Computed values

At the r²SCAN level, monoclinic SrAg2TiF8 in P2/m, No. 10 shows a rms displacement along one axis at 298 K (Ag) of 0.155 Å, a rms displacement along one axis at 298 K (Sr) of 0.133 Å, a rms displacement along one axis at 298 K (Ti) of 0.109 Å and a rms displacement along one axis at 298 K (F) of 0.151 Å.